| crystal | symmetry | case | method | remark | result |
|---|---|---|---|---|---|
| Ge₂BiNbO₆ | R3 | - | rVV10 | - | lowest optical phonon at the zone centre (negative if imaginary) 43.79 cm⁻¹ |
| TaNi2 | Fd-3m | - | hybrid DFT (HSE06) | - | lowest optical phonon at the zone centre (negative if imaginary) 72.79 cm⁻¹ |
| gallium aluminum phosphide (GaAlP₂) | P-4m2 | -1.5% uniaxial strain along [100] | DFT (PBEsol) | - | lowest optical phonon at the zone centre (negative if imaginary) 114.8 cm⁻¹; mean lattice thermal conductivity at 300 K 48.35 W/(m K); lattice thermal conductivity across the c axis at 300 K 50.69 W/(m K); lattice thermal conductivity along the c axis at 300 K 43.66 W/(m K); mean lattice thermal conductivity at 300 K with a single isotope of each element 49.47 W/(m K) |
| Mo2Cr3Fe | R-3m | at 12 GPa | PET-OMat-S (machine-learned potential) | - | lowest optical phonon at the zone centre (negative if imaginary) 143.8 cm⁻¹ |
| Cu₂AgSbTe₄ | I-42m | +1.5% biaxial strain in the (110) plane | DFT (PBEsol) | - | lowest optical phonon at the zone centre (negative if imaginary) 40.94 cm⁻¹ |
| Ta3NbSe8 | R-3m | - | HSE06+D3(BJ) | - | lowest optical phonon at the zone centre (negative if imaginary) 89.77 cm⁻¹ |
| zirconium selenide (Zr₃Se₂) | I4/mmm | - | rVV10 | - | lowest optical phonon at the zone centre (negative if imaginary) 77.41 cm⁻¹ |
| LiZnPO₄ (lithium zinc phosphate) | I-4 | - | SevenNet-l3i5+D3(BJ) (machine-learned potential) | - | lowest optical phonon at the zone centre (negative if imaginary) 160.7 cm⁻¹ |
| barium hafnium antimonide (BaHfSb₂) | R-3m | - | DFT (PBEsol) | - | lowest optical phonon at the zone centre (negative if imaginary) 79.51 cm⁻¹ |
| C11b PdTi₂ | - | -2.25% uniaxial strain along [100] | DFT (LDA) | - | lowest optical phonon at the zone centre (negative if imaginary) 160.3 cm⁻¹ |
| NBrCl | P-1 | - | rVV10 | - | lowest optical phonon at the zone centre (negative if imaginary) 39.96 cm⁻¹ |
| La2RuTe | R-3m | - | hybrid DFT (HSE06) | - | lowest optical phonon at the zone centre (negative if imaginary) -96.15 cm⁻¹ |
| ε-tricobalt nitride | - | -1.5% biaxial strain in the (11-20) plane | DFT (PBEsol) | - | lowest optical phonon at the zone centre (negative if imaginary) 153.7 cm⁻¹ |
| cobalt aluminum germanide (Co₂AlGe₂) | P-3m1 | +2% biaxial strain in the (0001) plane, other dimensions held | DFT (PBEsol) | - | lowest optical phonon at the zone centre (negative if imaginary) 133.9 cm⁻¹ |
| CoB | Pnma | +4.5% shear strain between [001] and [010] | DFT (PBEsol) | - | lowest optical phonon at the zone centre (negative if imaginary) 199.8 cm⁻¹ |
| intermetallic Ba₂MgIn₃ | Cm | - | hybrid DFT (HSE06) | - | lowest optical phonon at the zone centre (negative if imaginary) 56.66 cm⁻¹ |
| GeTiO₃ | R-3 | - | DFT (r2SCAN) | - | lowest optical phonon at the zone centre (negative if imaginary) 107.4 cm⁻¹; mean lattice thermal conductivity at 300 K 11.00 W/(m K); lattice thermal conductivity across the c axis at 300 K 15.60 W/(m K); mean lattice thermal conductivity at 300 K with a single isotope of each element 11.11 W/(m K) |
| MgSnAs2 | Pna21 | on the lattice of MgGeAs2 | DFT (PBEsol) | - | lowest optical phonon at the zone centre (negative if imaginary) 14.91 cm⁻¹ |
| Zn3Si5 | R-3m | - | DFT (PBEsol) | - | lowest optical phonon at the zone centre (negative if imaginary) -90.03 cm⁻¹ |
| CsBrF₂ | R-3m | - | PET-MAD-S 1.6 (machine-learned potential) | doubtful: it relaxed to a cell whose proportions differ from the given one's by over 8% | lowest optical phonon at the zone centre (negative if imaginary) 57.21 cm⁻¹ |
| AgGaTe2 | R3m | on the lattice of AgInTe2 | PET-OMat-S (machine-learned potential) | - | lowest optical phonon at the zone centre (negative if imaginary) 35.76 cm⁻¹ |
| Ga₅PAs₂Sb₂ | R3m | - | DFT (PBEsol) | - | lowest optical phonon at the zone centre (negative if imaginary) 35.05 cm⁻¹; mean lattice thermal conductivity at 300 K 16.36 W/(m K); lattice thermal conductivity across the c axis at 300 K 18.66 W/(m K); mean lattice thermal conductivity at 300 K with a single isotope of each element 16.67 W/(m K) |
| gallium aluminum sulfide (GaAlS₃) | Cc | +1% uniaxial strain along [001] | DFT (r2SCAN) | - | lowest optical phonon at the zone centre (negative if imaginary) 83.33 cm⁻¹; mean electronic relative permittivity 4.941; long-wavelength refractive index (mean over directions) 2.223 |
| indium gallium aluminum arsenide (In₃Ga₂Al₂As₇) | I-4m2 | - | DFT (PBEsol) | - | lowest optical phonon at the zone centre (negative if imaginary) 38.23 cm⁻¹; mean lattice thermal conductivity at 300 K 12.67 W/(m K); lattice thermal conductivity across the c axis at 300 K 15.17 W/(m K); mean lattice thermal conductivity at 300 K with a single isotope of each element 12.72 W/(m K) |
| omega-tantalum | - | - | EAM (force field) | - | lowest optical phonon at the zone centre (negative if imaginary) -104.8 cm⁻¹ |
| cobalt niobium silicide (Co₂NbSi₂) | I4/mmm | on the lattice of Co2HfSi2 | HSE12s | - | lowest optical phonon at the zone centre (negative if imaginary) 114.0 cm⁻¹ |
| magnesium mercury zinc oxide (MgHgZn₂O₄) | Pmm2 | - | DFT (r2SCAN) | - | lowest optical phonon at the zone centre (negative if imaginary) 32.11 cm⁻¹; mean lattice thermal conductivity at 300 K 4.630 W/(m K); mean lattice thermal conductivity at 300 K with a single isotope of each element 4.809 W/(m K) |
| lithium indium gallium oxide (Li₂InGaO₄) | I-4 | at 6 GPa | hybrid DFT (HSE06) | - | lowest optical phonon at the zone centre (negative if imaginary) 156.7 cm⁻¹ |
| La₂Ba₂O₂S₃ | C2/m | - | MACE-MPA-0 (machine-learned potential) | - | lowest optical phonon at the zone centre (negative if imaginary) 57.11 cm⁻¹ |
| monoclinic tungsten trioxide | P2₁/c | - | DFT (r2SCAN) | doubtful: the cell's symmetry or starting geometry may have kept it from a lower structure | lowest optical phonon at the zone centre (negative if imaginary) -29.87 cm⁻¹ |
| magnesium thorium bromide (MgThBr₆) | C2/m | - | r²SCAN+D3(BJ) | - | lowest optical phonon at the zone centre (negative if imaginary) 39.61 cm⁻¹ |
| Sc2In2YN5 | R3m | - | DFT (r2SCAN) | - | lowest optical phonon at the zone centre (negative if imaginary) 80.57 cm⁻¹; lattice thermal conductivity across the c axis at 300 K 10.39 W/(m K) |